Computed values

AsTe (space group P63/mmc) (started as NiAs type) was studied in DFT (PBEsol) (remark: doubtful), where its ΔE relative to the B1 phase equals 98.26 meV atom⁻¹.

CsCl-type AgBr (space group Pm-3m, no. 221) was studied in DFT (PBEsol), where its ΔE relative to the B1 phase equals 180.7 meV atom⁻¹.

Within PET-MAD-S 1.6 (machine-learned potential), yttrium nitride (YN) (space group P63/mmc, no. 194) is found to have a ΔE relative to the B1 phase of 102.4 meV atom⁻¹.

Within GFN1-xTB (tight binding), PbSe (space group I4/mmm) is found to have a ΔE relative to the B1 phase of 1.66 meV atom⁻¹.

Within DFT (LDA), GeS (space group R3m, no. 160) (remark: doubtful: it includes the strain energy of another functional's geometry) is found to have a ΔE relative to the B1 phase of 5.12 meV atom⁻¹.

lutetium telluride (LuTe) (space group P-6m2, no. 187) was studied in PET-OMat-S (machine-learned potential), where its ΔE relative to the B1 phase equals -32.43 meV atom⁻¹.

B1 AgCl (started as P21/m) was studied in MACE-MPA-0+D3(BJ) (machine-learned potential), where its ΔE relative to the B1 phase equals 0.00 meV atom⁻¹.

ScN (space group P-6m2) was studied in DFT (PBEsol), where its ΔE relative to the B1 phase equals 530.6 meV atom⁻¹.

Within PET-OMAD-S (machine-learned potential), LuS (space group F-43m) is found to have a ΔE relative to the B1 phase of 267.7 meV atom⁻¹.

Within MACE-MPA-0 (machine-learned potential), magnesium sulfide (MgS) (space group F-43m, no. 216) is found to have a ΔE relative to the B1 phase of 9.98 meV atom⁻¹.

potassium bromide (KBr) (space group F-43m, no. 216) was studied in DFT (PBEsol), where its ΔE relative to the B1 phase equals 116.1 meV atom⁻¹.

Within DFT (r2SCAN), tin telluride (SnTe) (space group P63/mmc, no. 194) (started as wurtzite) is found to have a ΔE relative to the B1 phase of 151.4 meV atom⁻¹.

Within DFT (PBEsol), wurtzite LiBr (space group P63mc) is found to have a ΔE relative to the B1 phase of 15.24 meV atom⁻¹.

Within DFT (PBE), cinnabar-type CdTe (space group P3221) is found to have a ΔE relative to the B1 phase of -71.50 meV atom⁻¹.

Within DFT (LDA), GeSe (space group F-43m, no. 216) (remark: doubtful: it includes the strain energy of another functional's geometry) is found to have a ΔE relative to the B1 phase of 360.5 meV atom⁻¹.

wurtzite MgO (space group P63mc) was studied in WC (remark: doubtful: it includes the strain energy of another functional's geometry), where its ΔE relative to the B1 phase equals 114.8 meV atom⁻¹.

sodium chloride (NaCl) (space group P63/mmc, no. 194) (started as P-62m) was studied in DFT (PBE), where its ΔE relative to the B1 phase equals 58.76 meV atom⁻¹.

GeSb (space group F-43m, no. 216) was studied in LDA (VWN) (remark: doubtful: it includes the strain energy of another functional's geometry), where its ΔE relative to the B1 phase equals 252.7 meV atom⁻¹.

Within DFT (PBEsol), B2 NaBr is found to have a ΔE relative to the B1 phase of 129.6 meV atom⁻¹.

Within GFN1-xTB (tight binding), VN (space group P63/mmc) is found to have a ΔE relative to the B1 phase of 112.6 meV atom⁻¹.

Within MACE-MPA-0 (machine-learned potential), copper chloride (CuCl) (space group P4/nmm, no. 129) is found to have a ΔE relative to the B1 phase of -156.3 meV atom⁻¹.

Within DFT (LDA), yttrium phosphide (YP) (space group F-43m, no. 216) (remark: doubtful: it includes the strain energy of another functional's geometry) is found to have a ΔE relative to the B1 phase of 678.1 meV atom⁻¹.

Within optB88-vdW, GeTe (space group P63mc, no. 186) is found to have a ΔE relative to the B1 phase of 142.1 meV atom⁻¹.

Within DFT (r2SCAN), WC-type NbN (space group P-6m2, no. 187) (remark: doubtful: it includes the strain energy of another functional's geometry) is found to have a ΔE relative to the B1 phase of -229.4 meV atom⁻¹.

rubidium bromide (RbBr) (space group F-43m, no. 216) was studied in DFT (r2SCAN) (remark: doubtful: it includes the strain energy of another functional's geometry), where its ΔE relative to the B1 phase equals 138.7 meV atom⁻¹.

Within PW91, aluminum nitride (AlN) (space group P63/mmc, no. 194) (remark: doubtful: it includes the strain energy of another functional's geometry) is found to have a ΔE relative to the B1 phase of 160.5 meV atom⁻¹.

hafnium nitride (HfN) (space group P63mc, no. 186) was studied in r2SCAN+SOC (remark: doubtful: it includes the strain energy of another functional's geometry), where its ΔE relative to the B1 phase equals 469.9 meV atom⁻¹.

Within DFT (r2SCAN), lutetium selenide (LuSe) (space group P63mc, no. 186) (remark: doubtful: it includes the strain energy of another functional's geometry) is found to have a ΔE relative to the B1 phase of 457.4 meV atom⁻¹.

wüstite (FeO) (started as I4/mmm) was studied in MACE-MPA-0 (machine-learned potential), where its ΔE relative to the B1 phase equals 0.00 meV atom⁻¹.

Within DFT (PBE), SmTe (space group P63/mmc) (started as wurtzite) (remark: doubtful: it includes the strain energy of another functional's geometry) is found to have a ΔE relative to the B1 phase of 165.4 meV atom⁻¹.

Within DFT (PBEsol), indium antimonide (InSb) is found to have a ΔE relative to the B1 phase of -84.00 meV atom⁻¹.

zinc-blende BaS was studied in DFT (r2SCAN), where its ΔE relative to the B1 phase equals 295.0 meV atom⁻¹.